Computed values

PET-OMat-S (machine-learned potential) run on Pt3NiTa6 (space group Amm2), (100) biaxial strain, ε = +0.75% (remark: without LO-TO splitting) finished: highest phonon wavenumber at q = 0 (without LO–TO splitting) = 177 cm⁻¹
GGA-PBEsol run on AuMoHf2 (space group P4/mmm) (remark: without LO-TO splitting) finished: highest phonon wavenumber at q = 0 (without LO–TO splitting) = 198 cm⁻¹
HSE06 run on Pb3Mg2S5 (space group R-3m) finished: calculated band gap E_g = 0.74 eV
r²SCAN run on ZnCd3Ca2O6 (space group C2) (remark: without LO-TO splitting) finished: highest phonon wavenumber at q = 0 (without LO–TO splitting) = 599 cm⁻¹